First-principles data

AlN, germanium–lithium complex (Ge(Al)–Li(Al)), charge 0, spin 1/2, about Cs symmetry, nucleus: Li with 4 N at 1.94 to 2.33 Å, part of the defect, 2.33 Å from the atom with the most spin / HSE06 / principal ⁷Li hyperfine value (smallest in size): -1.23 MHz / principal ⁷Li hyperfine value (middle in size): -9.65 MHz / principal ⁷Li hyperfine value (largest in size): -9.94 MHz